## Cu2Al3 (P-3m1), free-standing 2.91 nm thick (10-10) film, 25 atomic layers, both faces Al-terminated, 300 K, current along [1-210]
DFT (r2SCAN) results
remark: not checked against measurements
ballistic conductance per width (Fermi level shifted by -0.2 eV): 20.4 G₀/nm
ballistic conductance per width (Fermi level shifted by -0.1 eV): 20.3 G₀/nm
ballistic conductance per width (Fermi level shifted by +0.1 eV): 19.7 G₀/nm
ballistic conductance per width (Fermi level shifted by +0.2 eV): 18.9 G₀/nm

## hexagonal Co (P63/mmc, no. 194), unsupported (11-20) film with a thickness of 1.84 nm, made, 15-atomic-layer film with current flowing along [1-100] at 300 K
DFT (PBEsol) results
remark: not checked against measurements; a lower magnetic state may have been missed
ballistic conductance per width: 18.7 G₀/nm
ballistic conductance per cross-sectional area: 0.787 ×10¹⁵ S/m²
ratio to the bulk's ballistic conductance per area: 0.724
ratio to the bulk's conductivity (at the same constant relaxation time): 0.757
share of the ballistic conductance in the majority spin channel: 56 %

## TaN (P-6m2), free-standing 1.3 nm thick (0001) film, 9 atomic layers, both faces Ta-terminated, with 6.7 N atoms/nm² adsorbed in an ordered layer on the top face, 300 K, current along [1-100]
RPBE on rescaled r2SCAN geometries results
remark: not checked against measurements; a slightly lower magnetic state may exist
ballistic conductance per width (Fermi level shifted by -0.2 eV): 8.31 G₀/nm
ballistic conductance per width (Fermi level shifted by -0.1 eV): 7.94 G₀/nm
ballistic conductance per width (Fermi level shifted by +0.1 eV): 6.28 G₀/nm
ballistic conductance per width (Fermi level shifted by +0.2 eV): 5.78 G₀/nm

## cubic Al3Sc (Pm-3m, no. 221), unsupported (110) film with a thickness of 1.3 nm, made, 9-atomic-layer slab, Al termination on both surfaces, ordered F overlayer adsorbed on the upper one at a coverage of 4.2 atoms/nm², 300 K, current ∥ [001]
RPBE on rescaled r2SCAN geometries results
remark: not checked against measurements
ballistic conductance per width: 9.42 G₀/nm
ballistic conductance per cross-sectional area: 0.555 ×10¹⁵ S/m²
ratio to the bulk's ballistic conductance per area: 0.966
ratio to the bulk's conductivity (at the same constant relaxation time): 0.666
ratio to the clean film's ballistic conductance (along the same crystal direction): 0.914

## cubic PtAl (P213, no. 198), unsupported (100) film with a thickness of 0.73 nm, made, ordered adsorption of 4.2 N atoms per nm² on the upper surface of a film 6 atomic layers thick, both surfaces ending in Al/Pt and cut 0.92 Å above the next Al/Pt layer, current flow at 300 K along the in-plane <100> direction that conducts less
PBEsol + non-self-consistent spin-orbit coupling on rescaled r2SCAN geometries results
remark: not checked against measurements
ballistic conductance per width: 2.96 G₀/nm
ballistic conductance per cross-sectional area: 0.315 ×10¹⁵ S/m²
ratio to the bulk's ballistic conductance per area: 1.59
ratio to the bulk's conductivity (at the same constant relaxation time): 1.07
ratio to the clean film's ballistic conductance (along the same crystal direction): 0.723

## tetragonal Al3Hf (I4/mmm, no. 139), unsupported (101) film with a thickness of 2.96 nm, made, D0₂₂ phase, N = 33 layers, Al-terminated both sides, cut at 0.90 Å above the next Al layer, 300 K, j ∥ [010]
PBEsol on rescaled r2SCAN geometries results
remark: not checked against measurements; partly reconstructed from the ideal cut
ballistic conductance per width (Fermi level shifted by -0.2 eV): 18.4 G₀/nm
ballistic conductance per width (Fermi level shifted by -0.1 eV): 17.2 G₀/nm
ballistic conductance per width (Fermi level shifted by +0.1 eV): 14.9 G₀/nm
ballistic conductance per width (Fermi level shifted by +0.2 eV): 13.9 G₀/nm

## orthorhombic ZrSi2 (Cmcm, no. 63), unsupported (110) film with a thickness of 1.19 nm, made, 20 atomic planes, both surfaces truncated at the Si plane 0.37 Å above the next Si plane, current in the [1-10] direction at 300 K
PBEsol + non-self-consistent spin-orbit coupling on rescaled r2SCAN geometries results
remark: not checked against measurements
ballistic conductance per width: 3.58 G₀/nm
ballistic conductance per cross-sectional area: 0.234 ×10¹⁵ S/m²
ratio to the bulk's ballistic conductance per area: 0.971
ratio to the bulk's conductivity (at the same constant relaxation time): 0.623

## cubic Pt (Fm-3m, no. 225), unsupported (111) film with a thickness of 1.13 nm, made, 5 layers of atoms, upper face decorated with ordered fluorine adatoms (7.5 nm⁻²), J ∥ [10-1], T = 300 K
DFT (PBEsol) results
remark: not checked against measurements
ballistic conductance per width (Fermi level shifted by -0.2 eV): 22.5 G₀/nm
ballistic conductance per width (Fermi level shifted by -0.1 eV): 22.9 G₀/nm
ballistic conductance per width (Fermi level shifted by +0.1 eV): 17.6 G₀/nm
ballistic conductance per width (Fermi level shifted by +0.2 eV): 15.1 G₀/nm

## cubic TaC (Fm-3m, no. 225), unsupported (100) film with a thickness of 0.45 nm, made, 2-atomic-layer film with current flowing along [001] at 300 K
DFT (r2SCAN) results
remark: not checked against measurements
ballistic conductance per width: 5.63 G₀/nm
ballistic conductance per cross-sectional area: 0.976 ×10¹⁵ S/m²
ratio to the bulk's ballistic conductance per area: 1.04
ratio to the bulk's conductivity (at the same constant relaxation time): 0.811

## Pd2Al3 (P-3m1), free-standing 0.42 nm thick (11-20) film, 2 atomic layers, 300 K, current along [1-100]
DFT (r2SCAN) results
remark: not checked against measurements
ballistic conductance per width (Fermi level shifted by -0.2 eV): 5.40 G₀/nm
ballistic conductance per width (Fermi level shifted by -0.1 eV): 5.69 G₀/nm
ballistic conductance per width (Fermi level shifted by +0.1 eV): 4.59 G₀/nm
ballistic conductance per width (Fermi level shifted by +0.2 eV): 3.96 G₀/nm

## tetragonal NbP (I41md, no. 109), unsupported (112) film with a thickness of 1.09 nm, made, [1-10] transport at 300 K, asymmetrically terminated film of 10 atomic planes, Nb-terminated top side decorated with ordered O adatoms at an areal density of 3.4 nm⁻²
PBEsol + non-self-consistent spin-orbit coupling on rescaled r2SCAN geometries results
remark: not checked against measurements
ballistic conductance per width: 2.05 G₀/nm
ballistic conductance per cross-sectional area: 0.146 ×10¹⁵ S/m²
ratio to the bulk's ballistic conductance per area: 2.26
ratio to the bulk's conductivity (at the same constant relaxation time): 0.768

## Os2Al3 (I4/mmm), free-standing 2.12 nm thick (001) film, 15 atomic layers, both faces Al-terminated and cut 1.26 Å above the next Os layer, 300 K, current along [110]
PBEsol on rescaled r2SCAN geometries results
remark: not checked against measurements
ballistic conductance per width (Fermi level shifted by -0.2 eV): 20.7 G₀/nm
ballistic conductance per width (Fermi level shifted by -0.1 eV): 16.7 G₀/nm
ballistic conductance per width (Fermi level shifted by +0.1 eV): 13.0 G₀/nm
ballistic conductance per width (Fermi level shifted by +0.2 eV): 11.6 G₀/nm

## TaSi2 (P6222), free-standing 0.78 nm thick (10-11) film, 20 atomic layers, both faces Si-terminated and cut 0.67 Å above the next Si layer, 300 K, current along [11-2-3]
PBEsol + non-self-consistent spin-orbit coupling on rescaled r2SCAN geometries results
remark: not checked against measurements
ballistic conductance per width (Fermi level shifted by -0.2 eV): 1.75 G₀/nm
ballistic conductance per width (Fermi level shifted by -0.1 eV): 1.52 G₀/nm
ballistic conductance per width (Fermi level shifted by +0.1 eV): 2.45 G₀/nm
ballistic conductance per width (Fermi level shifted by +0.2 eV): 3.17 G₀/nm

## cubic Nb (Im-3m, no. 229), unsupported (110) film with a thickness of 1.17 nm, made, 5 layers of atoms, upper face decorated with ordered oxygen adatoms (6.4 nm⁻²), J ∥ [001], T = 300 K
DFT (r2SCAN) results
remark: not checked against measurements
ballistic conductance per width: 19.8 G₀/nm
ballistic conductance per cross-sectional area: 1.31 ×10¹⁵ S/m²
ratio to the bulk's ballistic conductance per area: 0.685
ratio to the bulk's conductivity (at the same constant relaxation time): 0.539
ratio to the clean film's ballistic conductance (along the same crystal direction): 0.793

## cubic CoSi (P213, no. 198), unsupported (111) film with a thickness of 0.76 nm, made, 12 atomic layers, inequivalent faces, top face Co-terminated and cut 0.71 Å above the next Si layer, ordered O overlayer of 3 atoms/nm² on the top face, T = 300 K, transport along [1-21]
PBEsol on rescaled r2SCAN geometries results
remark: not checked against measurements; functionals differ widely on its moments; another spin state competes
ballistic conductance per width: 2.60 G₀/nm
ballistic conductance per cross-sectional area: 0.265 ×10¹⁵ S/m²
ratio to the bulk's ballistic conductance per area: 3.45
ratio to the bulk's conductivity (at the same constant relaxation time): 2.12
share of the ballistic conductance in the majority spin channel: 45 %
ratio to the clean film's ballistic conductance (along the same crystal direction): 0.931

## Al2Sc (Fd-3m), free-standing 1.09 nm thick (111) film, 9 atomic layers, both faces Al-terminated and cut 1.64 Å above the next Sc layer, 300 K, current along [10-1]
RPBE on rescaled r2SCAN geometries results
remark: not checked against measurements
ballistic conductance per width: 7.43 G₀/nm
ballistic conductance per cross-sectional area: 0.522 ×10¹⁵ S/m²
ratio to the bulk's ballistic conductance per area: 0.979
ratio to the bulk's conductivity (at the same constant relaxation time): 0.953

## NbSi2 (P6222), free-standing 1.62 nm thick (10-10) film, 23 atomic layers, both faces Si-terminated and cut 0.66 Å above the next Si layer, 300 K, current along [0001]
RPBE on rescaled r2SCAN geometries results
remark: not checked against measurements
ballistic conductance per width (Fermi level shifted by -0.2 eV): 4.55 G₀/nm
ballistic conductance per width (Fermi level shifted by -0.1 eV): 4.50 G₀/nm
ballistic conductance per width (Fermi level shifted by +0.1 eV): 5.06 G₀/nm
ballistic conductance per width (Fermi level shifted by +0.2 eV): 4.15 G₀/nm

## tetragonal CuAl2 (I4/mcm, no. 140), unsupported (110) film with a thickness of 4.8 nm, made, 45 atomic planes, both surfaces truncated at the Al plane 1.35 Å above the next Al plane, current in the [1-1-1] direction at 300 K
RPBE on rescaled r2SCAN geometries results
remark: not checked against measurements
ballistic conductance per width: 49.0 G₀/nm
ballistic conductance per cross-sectional area: 0.774 ×10¹⁵ S/m²
ratio to the bulk's ballistic conductance per area: 0.797
ratio to the bulk's conductivity (at the same constant relaxation time): 0.645

## MoP (P-6m2), free-standing 0.65 nm thick (11-20) film, 4 atomic layers, with 5.6 F atoms/nm² adsorbed in an ordered layer on the top face, 300 K, current along [0001]
DFT (r2SCAN) results
remark: not checked against measurements; very sensitive to the Fermi level
ballistic conductance per width (Fermi level shifted by -0.2 eV): 7.12 G₀/nm
ballistic conductance per width (Fermi level shifted by -0.1 eV): 7.73 G₀/nm
ballistic conductance per width (Fermi level shifted by +0.1 eV): 4.10 G₀/nm
ballistic conductance per width (Fermi level shifted by +0.2 eV): 4.16 G₀/nm

## hexagonal Re (P63/mmc, no. 194), unsupported (0001) film with a thickness of 0.89 nm, made, 4-atomic-layer film with current flowing along [11-20] at 300 K
PBEsol + non-self-consistent spin-orbit coupling on rescaled r2SCAN geometries results
remark: not checked against measurements
ballistic conductance per width (Fermi level shifted by -0.2 eV): 14.5 G₀/nm
ballistic conductance per width (Fermi level shifted by -0.1 eV): 13.4 G₀/nm
ballistic conductance per width (Fermi level shifted by +0.1 eV): 12.1 G₀/nm
ballistic conductance per width (Fermi level shifted by +0.2 eV): 11.9 G₀/nm

## tetragonal NbAs (I41md, no. 109), unsupported (112) film with a thickness of 0.68 nm, made, [11-1] transport at 300 K, asymmetrically terminated film of 6 atomic planes, Nb-terminated top side decorated with ordered H adatoms at an areal density of 3.2 nm⁻²
PBEsol on rescaled r2SCAN geometries results
remark: not checked against measurements; functionals differ widely on its moments
ballistic conductance per width: 3.04 G₀/nm
ballistic conductance per cross-sectional area: 0.350 ×10¹⁵ S/m²
ratio to the bulk's ballistic conductance per area: 10.7
ratio to the bulk's conductivity (at the same constant relaxation time): 5.26
share of the ballistic conductance in the majority spin channel: 52 %
ratio to the clean film's ballistic conductance (along the same crystal direction): 0.834

## cubic AuAl2 (Fm-3m, no. 225), unsupported (111) film with a thickness of 1.04 nm, made, [10-1] transport at 300 K, 9 atomic layers, two Al-terminated surfaces with an as-cut outer Al–Au interlayer distance of 0.87 Å
PBEsol + non-self-consistent spin-orbit coupling on rescaled r2SCAN geometries results
remark: not checked against measurements
ballistic conductance per width: 8.67 G₀/nm
ballistic conductance per cross-sectional area: 0.646 ×10¹⁵ S/m²
ratio to the bulk's ballistic conductance per area: 0.971
ratio to the bulk's conductivity (at the same constant relaxation time): 0.584

## hexagonal Al3Ir (P63/mmc, no. 194), unsupported (10-10) film with a thickness of 1.2 nm, made, 10 atomic layers, Al-terminated on both sides, T = 300 K, transport along [1-210]
RPBE on rescaled r2SCAN geometries results
remark: not checked against measurements; partly reconstructed from the ideal cut
ballistic conductance per width: 5.38 G₀/nm
ballistic conductance per cross-sectional area: 0.343 ×10¹⁵ S/m²
ratio to the bulk's ballistic conductance per area: 1.32
ratio to the bulk's conductivity (at the same constant relaxation time): 1.14

## Pt2Al3 (P-3m1), free-standing 2.99 nm thick (10-10) film, 25 atomic layers, both faces Al-terminated, 300 K, current along [0001]
PBEsol on rescaled r2SCAN geometries results
remark: not checked against measurements
ballistic conductance per width: 10.3 G₀/nm
ballistic conductance per cross-sectional area: 0.266 ×10¹⁵ S/m²
ratio to the bulk's ballistic conductance per area: 0.807
ratio to the bulk's conductivity (at the same constant relaxation time): 0.728

## orthorhombic NiSi (Pnma, no. 62), unsupported (100) film with a thickness of 1.28 nm, made, 20-atomic-layer slab, both surfaces Si-terminated, unrelaxed spacing of 0.87 Å to the subsurface Ni layer, ordered N adlayer (5.4 atoms/nm²) on the top surface, T = 300 K, transport along [001]
DFT (r2SCAN) results
remark: not checked against measurements; partly reconstructed from the ideal cut; magnetic here, unlike the bulk, perhaps spuriously; functionals differ widely on its moments
ballistic conductance per width: 5.00 G₀/nm
ballistic conductance per cross-sectional area: 0.303 ×10¹⁵ S/m²
ratio to the bulk's ballistic conductance per area: 0.603
ratio to the bulk's conductivity (at the same constant relaxation time): 0.268
share of the ballistic conductance in the majority spin channel: 50 %
ratio to the clean film's ballistic conductance (along the same crystal direction): 0.793

## PdSi (Pnma), free-standing 0.56 nm thick (100) film, 8 atomic layers, both faces Si-terminated and cut 0.97 Å above the next Pd layer, 300 K, current along [001]
PBEsol on rescaled r2SCAN geometries results
remark: not checked against measurements
ballistic conductance per width: 3.32 G₀/nm
ballistic conductance per cross-sectional area: 0.463 ×10¹⁵ S/m²
ratio to the bulk's ballistic conductance per area: 1.00
ratio to the bulk's conductivity (at the same constant relaxation time): 0.462

## tetragonal TaP (I41md, no. 109), unsupported (001) film with a thickness of 0.57 nm, made, asymmetric slab of 4 atomic layers, ordered O adlayer (9 atoms/nm²) on the Ta-terminated top surface, 300 K, transport along the higher-conductivity in-plane <100> direction
PBEsol + non-self-consistent spin-orbit coupling on rescaled r2SCAN geometries results
remark: not checked against measurements
ballistic conductance per width (Fermi level shifted by -0.2 eV): 3.38 G₀/nm
ballistic conductance per width (Fermi level shifted by -0.1 eV): 3.87 G₀/nm
ballistic conductance per width (Fermi level shifted by +0.1 eV): 4.19 G₀/nm
ballistic conductance per width (Fermi level shifted by +0.2 eV): 4.17 G₀/nm

## cubic OsAl (Pm-3m, no. 221), unsupported (111) film with a thickness of 0.43 nm, made, 5 atomic layers, Al-terminated on both sides, T = 300 K, transport along [10-1]
RPBE on rescaled r2SCAN geometries results
remark: not checked against measurements; functionals differ widely on its moments
ballistic conductance per width (Fermi level shifted by -0.2 eV): 6.48 G₀/nm
ballistic conductance per width (Fermi level shifted by -0.1 eV): 6.53 G₀/nm
ballistic conductance per width (Fermi level shifted by +0.1 eV): 5.41 G₀/nm
ballistic conductance per width (Fermi level shifted by +0.2 eV): 4.83 G₀/nm

## PtAl2 (Fm-3m), free-standing 0.42 nm thick (110) film, 2 atomic layers, 300 K, current along [001]
RPBE on rescaled r2SCAN geometries results
remark: not checked against measurements
ballistic conductance per width: 5.79 G₀/nm
ballistic conductance per cross-sectional area: 1.06 ×10¹⁵ S/m²
ratio to the bulk's ballistic conductance per area: 1.18
ratio to the bulk's conductivity (at the same constant relaxation time): 0.790

## TiAl (P4/mmm), free-standing 2.95 nm thick (110) film, indices of the four-atom cell, 21 atomic layers, both faces Al-terminated, 300 K, current along [001]
RPBE on rescaled r2SCAN geometries results
remark: not checked against measurements; functionals differ widely on its moments
ballistic conductance per width: 24.0 G₀/nm
ballistic conductance per cross-sectional area: 0.623 ×10¹⁵ S/m²
ratio to the bulk's ballistic conductance per area: 0.870
ratio to the bulk's conductivity (at the same constant relaxation time): 0.739

## orthorhombic HfSi2 (Cmcm, no. 63), unsupported (010) film with a thickness of 2.43 nm, made, [100] transport at 300 K, 16 atomic layers, two Si-terminated surfaces with an as-cut outer Si–Hf interlayer distance of 2.10 Å
DFT (r2SCAN) results
remark: not checked against measurements
ballistic conductance per width (Fermi level shifted by -0.2 eV): 14.3 G₀/nm
ballistic conductance per width (Fermi level shifted by -0.1 eV): 13.7 G₀/nm
ballistic conductance per width (Fermi level shifted by +0.1 eV): 12.1 G₀/nm
ballistic conductance per width (Fermi level shifted by +0.2 eV): 12.3 G₀/nm

## trigonal Ta2N (P-3m1, no. 164), unsupported (0001) film with a thickness of 2.45 nm, made, [11-20] transport at 300 K, 15 atomic layers, two Ta-terminated surfaces with an as-cut outer Ta–N interlayer distance of 1.26 Å
PBEsol on rescaled r2SCAN geometries results
remark: not checked against measurements
ballistic conductance per width: 17.7 G₀/nm
ballistic conductance per cross-sectional area: 0.564 ×10¹⁵ S/m²
ratio to the bulk's ballistic conductance per area: 0.816
ratio to the bulk's conductivity (at the same constant relaxation time): 0.653